Calculated properties

At the r2SCAN+rVV10 level, monoclinic Mg3VO4 (P2/c) (-1.2% equibiaxial strain in (100)) shows an atomic volume of 9.2 Å^3/atom.
According to DFT-PBEsol, orthorhombic CsPbBr3 (Pnma) (+1.6% uniaxial strain along [001]) has a calculated direct gap E_g,dir of 2.874 eV.
According to DFT-r2SCAN, Hg2Cu3 (C2/m) has a calculated E_g of 0.00 eV.
According to SevenNet-0+D3(BJ) (machine-learned potential), GaBiCl6 (P312) has a single-crystal elastic constant C44 of 2.23 GPa and a Poisson's ratio (Hill) of 0.317.